Calculated properties

## tetragonal Rh₃CoAl₄ [P4/mmm], Ga replacing Al (8-fold site), 1 in 16
HSE06 hybrid DFT results
DOS within ~0.4 eV of E_F: 0.167 states/eV per atom
spin polarisation near the Fermi level: 30.54 %
net spin magnetization integrated over the cell: 3.999 μ_B
highest spin magnetic moment among all atomic sites: 1.373 μ_B

## orthorhombic Y₂RhPt₅ [Pbam], neutral H interstitial defect, 32-atom cell
r2SCAN+SOC results
DOS within ~0.4 eV of E_F: 0.702 states/eV per atom

## orthorhombic Fe₉AlGa₂ [Immm]
DFT-LDA results
DOS within ~0.4 eV of E_F: 1.155 states/eV per atom
spin polarisation near the Fermi level: -8.58 %
highest spin magnetic moment among all atomic sites: 2.266 μ_B

## Zr [Fm-3m], neutral Zr vacancy, 27-atom cell
DFT-LDA results
DOS within ~0.4 eV of E_F: 1.468 states/eV per atom

## monoclinic Fe₇Co₂PtNi₄ [P2/m]
r2SCAN meta-GGA results
DOS within ~0.4 eV of E_F: 0.692 states/eV per atom
spin polarisation near the Fermi level: -62.56 %
highest spin magnetic moment among all atomic sites: 3.114 μ_B

## tetragonal Ta₂VPd₉ [P4/mmm]
vdW-DF2 results
remark: not the ground state
DOS within ~0.4 eV of E_F: 0.898 states/eV per atom
spin polarisation near the Fermi level: 42.82 %
highest spin magnetic moment among all atomic sites: 2.187 μ_B

## orthorhombic AuAg₅Zn₆ [Cmmm], Ga replacing Zn (next to 6 Ag and 2 Au), 1 in 18
HSEsol results
DOS within ~0.4 eV of E_F: 0.208 states/eV per atom

## trigonal Hf₆ZrNbN₈ [P3m1]
DFT (PBEsol) results
DOS within ~0.4 eV of E_F: 0.260 states/eV per atom

## PtNiCu2Al6 [P3m1], neutral Cu vacancy (next to 8 Al and 3 Pt), 30-atom cell
vdW-DF2 results
DOS within ~0.4 eV of E_F: 0.209 states/eV per atom

## Au3Ag [I4/mmm], In substituting for Au (site 1 of 2), 1 in 24
r2SCAN meta-GGA results
DOS within ~0.4 eV of E_F: 0.269 states/eV per atom

## Mn2FeAl [Fm-3m]
DFT-LDA results
remark: not the ground state
DOS within ~0.4 eV of E_F: 1.231 states/eV per atom
spin polarisation near the Fermi level: 20.38 %
highest spin magnetic moment among all atomic sites: 2.307 μ_B

## tetragonal VRh₂Ga [P4/mmm], neutral Ga vacancy, 32-atom cell
HSE12s results
DOS within ~0.4 eV of E_F: 0.604 states/eV per atom

## rhombohedral La₂BiS [R3̄m], Ba replacing La, 1 in 14
r2SCAN meta-GGA results
DOS within ~0.4 eV of E_F: 0.436 states/eV per atom

## triclinic NbMo₃Se₆Te₂ [P1], Br replacing Te (next to 1 Mo and 2 Nb), 1 in 4
HSE12s results
remark: doubtful: the average over energy may be far from the value at the Fermi level itself, and can even change the other way
DOS within ~0.4 eV of E_F: 0.151 states/eV per atom

## tetragonal SrCu₂AsSb [P4/nmm], Bi replacing Sb, 1 in 8
DFT (PBEsol) results
DOS within ~0.4 eV of E_F: 0.339 states/eV per atom

## tetragonal SrMg₂PtSi [I4mm], Ag replacing Pt, 1 in 5
HSE06 hybrid DFT results
DOS within ~0.4 eV of E_F: 0.315 states/eV per atom

## TaSe3 [P21/m]
DFT-LDA results
DOS within ~0.4 eV of E_F: 0.203 states/eV per atom

## C15 Laves phase BaPt₂, Pd replacing Pt, 1 in 16
DFT-LDA results
DOS within ~0.4 eV of E_F: 0.475 states/eV per atom

## orthorhombic VMnIrNi [Pmmm]
DFT (PBEsol) results
remark: doubtful
DOS within ~0.4 eV of E_F: 0.808 states/eV per atom
spin polarisation near the Fermi level: -3.82 %
highest spin magnetic moment among all atomic sites: 1.953 μ_B

## monoclinic YWO₄ [C2/c], Ti replacing Y, 1 in 4
DFT (PBEsol) results
DOS within ~0.4 eV of E_F: 0.411 states/eV per atom
spin polarisation near the Fermi level: 23.14 %
net spin magnetization integrated over the cell: 2.738 μ_B
highest spin magnetic moment among all atomic sites: 0.736 μ_B

## L12 TiPt₃, Mo replacing Ti, 1 in 8
HISS results
DOS within ~0.4 eV of E_F: 0.258 states/eV per atom
spin polarisation near the Fermi level: 32.03 %
net spin magnetization integrated over the cell: 3.161 μ_B
highest spin magnetic moment among all atomic sites: 2.136 μ_B

## SrCa2Zn2Si2 [R-3m]
HISS results
DOS within ~0.4 eV of E_F: 0.270 states/eV per atom

## Sc6As3PS2 [P-1], N substituting for S, 1 in 6
HSE06 hybrid DFT results
DOS within ~0.4 eV of E_F: 0.225 states/eV per atom

## UNi4Zn [F-43m], neutral Ni vacancy, 24-atom cell
DFT (PBEsol) results
DOS within ~0.4 eV of E_F: 1.276 states/eV per atom